compound, space group, system, theory, calculated E_gap [eV], measured
InLaSe3, No. 62, at the lattice parameters of LaLuSe3, HSE06, 1.63, -
Mg3N2, P63/mmc, -0.75% biaxial strain in the (0001) plane, HSE12, 2.99, "unstrained Mg3N2 (anti-bixbyite, Ia-3): band gap = 2.8 eV"